Computed values

Formula	Space group	System	Method	Remark	γ$_{surf}$ [J/m^2]
tetragonal NbMo$_{2}$(110) surface	I4/mmm, No. 139	9.0 Å film	BLYP	doubtful: it includes the strain energy of another functional's geometry	2.11
monoclinic CoAgCu(110) surface	C2/m, No. 12	10.1 Å film	MACE-MPA-0 (machine-learned potential)	-	1.25
monoclinic V$_{2}$Mo$_{2}$C$_{3}$(001) surface	C2/m, No. 12	10.2 Å film	mBEEF	doubtful: it includes the strain energy of another functional's geometry	2.23
AgCu6	Immm	(010) surface, 5.2 Å film	vdW-DF-cx	doubtful: it includes the strain energy of another functional's geometry	2.06
rhombohedral V$_{2}$Mo$_{3}$(10-11) surface	R-3m, No. 166	7.2 Å film	r2SCAN meta-GGA	-	3.35
Sc2InAl2N5	Imm2	(010) surface, 8.8 Å film	r2SCAN+D3(BJ)-ATM	doubtful: it includes the strain energy of another functional's geometry	1.28
ScRhPtSn	I-4m2	(100) surface, 8.4 Å film	DFT-LDA	doubtful: it includes the strain energy of another functional's geometry	1.72
hexagonal Sc$_{4}$C$_{2}$SSe(11-20) surface	P-6m2, No. 187	6.9 Å film	DFT-LDA	doubtful: it includes the strain energy of another functional's geometry	1.73
tetragonal SrNi$_{2}$Ge$_{2}$(101) surface	I4/mmm, No. 139	3.8 Å film	PET-OMat-S (machine-learned potential)	-	0.90
MgSc2Ir	P4/mmm	(110) surface, 17.6 Å film	r2SCAN meta-GGA	-	1.14
cubic AcOH(110) surface	F-43m, No. 216	4.1 Å film	SCAN	doubtful: it includes the strain energy of another functional's geometry	0.72
tetragonal HgSb$_{2}$(110) surface	I4$_{1}$/amd, No. 141	6.2 Å film	rMS-RPBEl	doubtful: it includes the strain energy of another functional's geometry	0.47
BaLa2Zn3	P4/mmm	(101) surface, 14.3 Å film	HSE06 hybrid DFT	doubtful: it includes the strain energy of another functional's geometry	0.85
orthorhombic MoAl$_{2}$(001) surface	Cmcm, No. 63	7.3 Å film	HSE06 hybrid DFT	doubtful: it includes the strain energy of another functional's geometry	2.46
Pd3Cu2	P4/mmm	(101) surface, 10.8 Å film	r2SCAN meta-GGA	-	1.77
orthorhombic CuNiSbS$_{3}$(010) surface	P2$_{1}$2$_{1}$2$_{1}$, No. 19	11.1 Å film	PET-OMat-S (machine-learned potential)	-	0.50